Calculated properties

| Formula | Method | Result |
|---|---|---|
| Σ9 (111)/(-1-15)[1-10] asymmetric tilt grain boundary in CsCl-type RuAl | r²SCAN | radius of the largest empty sphere, measured to the nearest atom center 2.04 Å |
| asymmetric 46.4° grain boundary (12 -11 5)/(16 -3 -5) (Σ29) in fcc Ir | r²SCAN | largest void radius, taken to atomic centers with no atomic radius subtracted 2.24 Å |